According to DFT-PBEsol, InAl3Ga2N6 (Cm) (-3% biaxial strain in the (001) plane) (remark: without LO-TO splitting) has an ω_max(Γ) of 786 cm^-1.
At the DFT-r2SCAN level, LuZr3In2 (P-3m1) (on the lattice of HfZr3In2) (remark: without LO-TO splitting) shows an ω_max(Γ) of 210 cm^-1.
At the DFT-PBEsol level, B₆Sc₂W (P6/mmm) (remark: without LO-TO splitting) shows an ω_max(Γ) of 875 cm^-1.
According to PET-OMat-S (machine-learned potential), epsilon-titanium monoxide (remark: without LO-TO splitting) has an ω_max(Γ) of 585 cm^-1.
According to DFT-r2SCAN, Hf₃N₃Ti (R3m) (remark: without LO-TO splitting) has an ω_max(Γ) of 570 cm^-1.
At the DFT-PBEsol level, MgSb₂Sn (I4̄2d) (remark: without LO-TO splitting) shows an ω_max(Γ) of 252 cm^-1.
At the PET-MAD-S 1.6 (machine-learned potential) level, ZnHfN2 (I-42d) (remark: without LO-TO splitting) shows an ω_max(Γ) of 717 cm^-1.
According to PET-OMat-S (machine-learned potential), InN₂SiTi₄ (P6̄m2) (remark: without LO-TO splitting) has an ω_max(Γ) of 573 cm^-1.